DFT results

As$_{2}$Se$_{3}$ in P2$_{1}$/c | HSE06@PBE | theoretical band-gap energy: 1.59 eV [expt.: band gap 2.1 eV (crystalline)]
IrS$_{2}$ in Pnma | HSE03 | theoretical band-gap energy: 0.88 eV [expt.: optical gap 0.9 eV (300 K, direct)]